Simulation summary

trigonal Ti2SnPtS8 (P3m1, no. 156)
functional: HSE06
theoretical band gap: 0.94 eV

trigonal In4Al2N5Sb (P3m1, no. 156)
functional: HSE12
density of states within about 0.4 eV of the Fermi level: 0.081 states/eV per atom

orthorhombic BaAsF (Cmcm, no. 63)
functional: SevenNet-l3i5 (machine-learned potential)
remark: doubtful: it relaxed to a cell whose proportions differ from the given one's by over 8%; without LO-TO splitting
highest zone-center phonon frequency: 228 cm-1

triclinic InTeO3H (P-1, no. 2)
functional: PBEsol
volume: 14.3 Å³/atom

hexagonal Ba6AlSnSb (P-6, no. 174)
functional: PET-OMat-S (machine-learned potential)
lowest optical phonon at the zone centre (negative if imaginary): 42.99 cm⁻¹

GeTa4C4Sn (I-4)
functional: PET-OMat-S (machine-learned potential)
volume: 16.4 Å³/atom

trigonal Sc2CuAlO5 (P3m1, no. 156)
functional: r2SCAN+rVV10
mean electron effective mass: 0.65 m_e

Ir7Hg (Fm-3m), -1% biaxial strain in the (111) plane
functional: r2SCAN
density of states within about 0.2 eV of the Fermi level: 0.950 states/eV per atom
energy relative to the unstrained cell: 6.219 meV/atom
mean in-plane stress, positive in tension: -6.827 GPa

monoclinic ordered In0.8Ga0.2Sb0.4As0.6 (Cm, no. 8), ε_biax = -0.5% in the (100) plane
functional: HSE06
theoretical smallest direct gap: 0.209 eV

orthorhombic ordered AlP0.2As0.6Sb0.2 (Imm2, no. 44)
functional: MS-PBEl
remark: doubtful
mean electron effective mass: 0.37 m_e

Y2Sc2BiSe3 (Cmmm)
functional: PBEsol
bulk modulus: 79 GPa

triclinic C12H12N2Te2 (P-1, no. 2), at a pressure of 4 GPa
functional: r2SCAN+D3(BJ)
mean electron effective mass: 0.76 m_e

low cristobalite (silicon(IV) oxide)
functional: r2SCAN
remark: doubtful
density: 2.308 g/cm³
lattice constant a: 4.993 Å
experiment: density = 2.3 g/cm³ (cristobalite, tetragonal), a = 4.973, c = 6.95 Å (low-cristobalite, X-ray diffraction)

tetragonal ordered SrZr0.5Ti0.5N2 (P4mm, no. 99)
functional: r2SCAN
elastic constant C33: 178.2 GPa
elastic constant C44: 55.20 GPa
Poisson's ratio (Hill average): 0.313

rhombohedral Ni3InSnS2 (R-3m, no. 166), ε_biax = -0.75% in the (0001) plane
functional: PET-MAD-S 1.6 (machine-learned potential)
energy relative to the unstrained cell: 0.809 meV/atom
mean in-plane stress, positive in tension: -1.089 GPa

TiVN2 (R-3m), +2.4% uniaxial strain along [11-20]
functional: r2SCAN
density of states within about 0.2 eV of the Fermi level: 0.545 states/eV per atom
mean Fermi velocity: 4.493 10⁵ m/s
energy relative to the unstrained cell: 7.559 meV/atom
uniaxial stress, positive in tension: 10.45 GPa

orthorhombic SrS3 (strontium trisulfide) (Aea2, no. 41), ε_biax = +1.2% in the (001) plane
functional: r2SCAN
hole mass (harmonic mean over directions): 0.744 m_e
energy relative to the unstrained cell: 1.190 meV/atom
mean in-plane stress, positive in tension: 0.708 GPa

PdNiSn2 (P4mm), +4.5% biaxial strain in the (001) plane, other dimensions held
functional: LAK
theoretical band gap: 0.00 eV

La2GeBr2 (P-3m1), +1.12% shear strain between [1-100] and [11-20]
functional: HSE06+D3
theoretical band gap: 0.70 eV

orthorhombic Mn5PdCo6 (Cmmm, no. 65)
functional: MACE-MPA-0 (machine-learned potential)
bulk modulus: 166 GPa

Ga4SbAs3 (Cm), -1.5% uniaxial strain along [001]
functional: r2SCAN
lattice constant a: 15.16 Å
lattice constant b: 4.100 Å
lattice constant c: 6.953 Å
density: 5.405 g/cm³
mean distance to the nearest neighbour: 2.470 Å
shortest distance from Ga to its first shell of neighbours: 2.431 Å

monoclinic SnTa2O6 (C2/c, no. 15)
functional: r2SCAN
density: 8.168 g/cm³
mean distance to the nearest neighbour: 1.938 Å
lattice constant a: 17.29 Å
lattice constant b: 4.877 Å
lattice constant c: 5.563 Å
β of the conventional cell: 91.37 °

Cu5Zn4Ga (P4/mmm)
functional: HSE06
theoretical band gap: 0.00 eV

hexagonal ZnSc2HfO6 (P-6m2, no. 187)
functional: vdW-DF-cx
remark: doubtful: the gap is so narrow that the bands may be crossed or inverted
theoretical band gap: 0.09 eV